DFT results

crystal  system  method  remark  Pd 3d5/2 core-level binding energy relative to EF (calibrated against one experimental peak) [eV]  Pd 3d5/2 BE shift from the substrate signal [eV]  Pd 3d5/2 initial-state shift vs. the substrate line [eV]  Pd 3d5/2 XPS shift due to final-state effects, measured from the substrate's own peak [eV]
adsorbate-free Pd(111)  surface Pd atom (bonded to 9 Pd, and to C of the adsorbate; 0.2 Å above the adsorbate-free surface's top heavy atom; one of 2 alike) beside reacted InMe3 (split into CH3In (on Pd) and 2 × CH3 (on Pd)), θ = 0.95 nm⁻²  r2SCAN ΔSCF on r2SCAN+rVV10 geometries  its lab check passed, but had no case like this; other products may be lower  335.90  0.81  0.32  0.49